compound & symmetry & system & method & result \\
\hline
monoclinic Ga$_{2}$B$_{3}$N$_{5}$ & Cm, No. 8 & neutral missing N atom (v$_{N}$) (site 2 of 5), supercell of 30 atoms & HSE06 & calculated widest DOS gap near the Fermi level E$_{F}$ 1.804 eV; calculated ε(lowest unoccupied) − ε(highest occupied) 1.027 eV; M$_{tot}$ per cell 1 Bohr magnetons; maximum site-projected spin moment 0.168 Bohr magnetons \\
tetragonal AgZnPO$_{4}$ & I$\bar{4}$, No. 82 & - & r2SCAN & formation energy -1.8 eV/atom \\